Simulation summary

According to r2SCAN+rVV10, Ir2WO7 [P21/c] has an average volume per atom of 11.4 Å^3/atom.
According to r²SCAN, LaMn3AlN4 [C2/m] has a formation energy of -1.00 eV per atom.
At the r²SCAN level, Cs7(CN)I6 [R3] shows a net magnetic moment μ of 0.00 μB/atom.
According to r2SCAN+rVV10, MgCoCuZn2As3 [R-3m] has a calculated density of 6.11 g/cm3, a formation energy with respect to competing phases of 135 meV/atom, a cohesive energy of 3.14 eV per atom and a DOS(E_F) of 0.32 per eV per atom.
At the r²SCAN level, Heusler Ru2MnGa shows an average volume per atom of 13.2 Å^3/atom.
According to r²SCAN, Li2Si2O5 [Ccc2] has a formation energy of -2.83 eV per atom. When Li2Si2O5 (Ccc2) is measured, the formation enthalpy is -602.5 kcal/mol (298 K, crystalline, from the elements).
At the r2SCAN+rVV10 level, Fr3KPt2BiSb3 [Pm] shows an average volume per atom of 38.6 Å^3/atom.
According to r²SCAN, L21 Ru2CrSi has a net magnetic moment μ of 0.00 μB/atom.